Simulation summary

transition-state theory on ωB97M-V//r2SCAN+rVV10 run on monoclinic HfO₂(001) with a bridging hydroxyl coverage of 7.6 OH/nm², reaction O-H* + MgCp2 → O-Mg(C5H5)* + CpH (first ligand exchange), lateral cell area of 1.06 nm² (remark: r2SCAN+rVV10 missed its lab check on barriers; a higher saddle may lie on the way) finished: log10 k (s⁻¹) for barrier crossing from the adsorbed state, 100 °C = 7.2, log10 k (s⁻¹) for barrier crossing from the adsorbed state, 200 °C = 8.3, log10 k (s⁻¹) for barrier crossing from the adsorbed state, 300 °C = 9.0, log10 k (s⁻¹) for barrier crossing from the adsorbed state, 400 °C = 9.5
transition-state theory on RPBE//r2SCAN+rVV10 run on amorphous Si₃N₄ with surface concentrations [F] = 4.3 nm⁻² and [NH] = 4.3 nm⁻², etch step (*N)SiF3 + HF(g) + H2O(g) → *NH + H2O(g) + SiF4(g) (HF breaking the last Si-N back bond, with H2O as the proton's relay; once the site has reacted with 2 HF), reacting Si initially has nearest neighbors F at 1.57, 1.57 and 1.58 Å and N at 1.68 Å and loses its bond to the one at 1.68 Å, 1.16 nm² cell (remark: r2SCAN+rVV10 missed its lab check on barriers; a higher saddle may lie on the way; its edge-sharing tetrahedra may be unusually reactive; one patch of a glass that a learned potential made; one site of one small amorphous model; the reference surface relaxed to a lower form; the surface is metastable, as it has a lower form) finished: log₁₀ of the surface reaction rate constant k (s⁻¹) from the adsorbed state at 25 °C = -13.7, log₁₀ of the surface reaction rate constant k (s⁻¹) from the adsorbed state at 250 °C = -3.7, log₁₀ of the surface reaction rate constant k (s⁻¹) from the adsorbed state at 600 °C = 1.6
transition-state theory on r2SCAN+rVV10 run on OH-terminated α-cristobalite SiO₂(101) with 4.9 OH nm⁻² as single silanols, reaction O-AlEt2* + H2O2 → O-AlEt(OOH)* + C2H6 (co-reactant's ligand exchange; following O-H* + AlEt3 → O-AlEt2* + C2H6; the grafted Al is bonded to one O and one OH of the surface), lateral cell size 1.63 nm² (remark: this method missed its lab check on barriers) finished: log10 k for the surface reaction of the adsorbed reactant (k in s⁻¹, 400 °C) = 8.6
transition-state theory on HSE06-D3(BJ)//r2SCAN+rVV10 with a ωB97M-V cluster correction run on otherwise H-covered Si(001)-2×1 with rebonded SB steps, reaction CH3* + H* → CH4(g) (recombinative desorption) at two neighbouring rebonded atoms at a step's foot (Si-CH3 and Ge-H), 4.73 nm² cell (remark: r2SCAN+rVV10 missed its lab check on barriers; a state with two lone dangling bonds may have a lower, spin-polarized form) finished: log10 k (k in s⁻¹) at 400 °C = -9.0, log10 k (k in s⁻¹) at 600 °C = -3.9, log10 k (k in s⁻¹) at 800 °C = -0.7, log10 k (k in s⁻¹) at 1000 °C = 1.6
transition-state theory on rev-vdW-DF2//r2SCAN+rVV10 run on H-terminated Si(100)-(2×1) with one H per dimer atom, reaction Si-H* + BCl3 → Si-Cl* + BHCl2 (ligand's swap with surface hydrogen), lateral cell size 1.18 nm² (remark: not checked against measurements) finished: log10 k for the surface reaction of the adsorbed reactant (k in s⁻¹, 300 °C) = 6.8, log10 k for the surface reaction of the adsorbed reactant (k in s⁻¹, 400 °C) = 7.5
transition-state theory on HSE06-D3(BJ)//r2SCAN+rVV10 run on hydroxylated α-Al₂O₃(0001) with 15.3 bridging OH/nm², reaction O-AlH2(NEtMe2)* + H2O → O-AlH(OH)(NEtMe2)* + H2 (co-reactant's ligand exchange; following O-H* + AlH3(NEtMe2) → O-AlH2(NEtMe2)* + H2; the grafted Al is bonded to one O and one OH of the surface), lateral cell area of 1.37 nm² (remark: r2SCAN+rVV10 missed its lab check on barriers; other bonds change too) finished: log10 k (s⁻¹) for barrier crossing from the adsorbed state, 300 °C = 8.2, log10 k (s⁻¹) for barrier crossing from the adsorbed state, 400 °C = 8.9
transition-state theory on r2SCAN+rVV10 run on Ge(110), with one H on each top Ge atom, etch step (*Ge)(*GeH)2Ge(NH2) + HCl(g) → (*Ge)(*GeH)GeCl(NH2) + *GeH2 (HCl breaking the Ge-Ge chain bond), 1.36 nm² cell (remark: this method missed its lab check on barriers; a higher saddle may lie on the way; a proton is already shared or passed in the adsorbed state) finished: log₁₀ of the surface reaction rate constant k (s⁻¹) from the adsorbed state at 25 °C = -18.8, log₁₀ of the surface reaction rate constant k (s⁻¹) from the adsorbed state at 250 °C = -5.1, log₁₀ of the surface reaction rate constant k (s⁻¹) from the adsorbed state at 600 °C = 2.3
transition-state theory on rev-vdW-DF2//r2SCAN+rVV10 run on hydroxylated (111) surface of bixbyite-type In₂O₃, bearing 3.4 bridging OH groups per square nanometre, reaction O-InMe2* → O-In(CH2)* + CH4 (hydrogen transfer between ligands; following O-H* + InMe3 → O-InMe2* + CH4; the grafted In is bonded to one O and one OH of the surface), lateral cell area of 1.78 nm² (remark: not checked against measurements; a spin crossing wasn't calculated; charge probably enters the slab's conduction band, so it's sensitive to the k-mesh and method) finished: log10 k (k in s⁻¹) at 100 °C = -8.9, log10 k (k in s⁻¹) at 200 °C = -4.2, log10 k (k in s⁻¹) at 300 °C = -1.1, log10 k (k in s⁻¹) at 400 °C = 1.0
transition-state theory on r2SCAN+rVV10 run on otherwise unpassivated GaAs(110) surface, reaction Ga(C2H5)2* → GaC2H5* + H* + C2H4(g) (β-hydride elimination; the group's β H atom goes to a surface Ga atom that is three or more bonds from its site) at two bonded surface atoms (Ga-H and As-Ga(C2H5)2), lateral cell area of 1.35 nm² (remark: not checked against measurements; the products lie above the transition state) finished: log10 k (k in s⁻¹) at 400 °C = 3.9, log10 k (k in s⁻¹) at 550 °C = 5.5, log10 k (k in s⁻¹) at 700 °C = 6.6
transition-state theory on HSE06-D3(BJ)//r2SCAN+rVV10 run on hydroxylated rutile-SnO₂(110) carrying 4.7 terminal OH nm⁻² and 4.7 bridging OH nm⁻², reaction O-Sn(NMe2)3* + O3 → O-Sn(NMe2)2(NMeCH2-OOOH)* (oxidant's insertion; following O-H* + Sn(NMe2)4 → O-Sn(NMe2)3* + HNMe2; the grafted Sn is bonded to one O and one OH of the surface), lateral cell area of 1.29 nm² (remark: not checked against measurements; its electronic state is in doubt; one determinant describes ozone poorly; sensitive to the slab's thickness; the starting surface has a lower form) finished: base-10 logarithm of the rate constant (s⁻¹) at 100 °C, with an intermediate as the initial state = 6.6, base-10 logarithm of the rate constant (s⁻¹) at 200 °C, with an intermediate as the initial state = 7.6, base-10 logarithm of the rate constant (s⁻¹) at 300 °C, with an intermediate as the initial state = 8.3, base-10 logarithm of the rate constant (s⁻¹) at 400 °C, with an intermediate as the initial state = 8.7
transition-state theory on HSE06-D3(BJ)//r2SCAN+rVV10 run on AlN(10-10), with one NH2 on each top Al and one H on each top N, reaction N-AlCl2* + NH2 → N-AlCl(NH2)* + Cl (ligand's substitution by a radical; following N-H* + AlCl3 → N-AlCl2* + HCl; the grafted Al is bonded to one N and two NH2 of the surface), 0.93 nm² cell (remark: not checked against measurements; a barrierless path may exist; the products lie above the transition state) finished: log10 k for the surface reaction of the adsorbed reactant (k in s⁻¹, 300 °C) = 6.5, log10 k for the surface reaction of the adsorbed reactant (k in s⁻¹, 400 °C) = 7.2